{"compound": "SnGe3S2Se6", "space_group": "Pm, #6", "method": "r²SCAN+D3(BJ)", "remark": "doubtful: the gap is so narrow that the bands may be crossed or inverted", "calculated bandgap [eV]": 0.03}
{"compound": "MgBr2", "space_group": "I-42d, #122", "method": "LDA", "calculated bandgap [eV]": 3.85, "observed": "MgBr2 (P-3m1): band gap 8.2 eV"}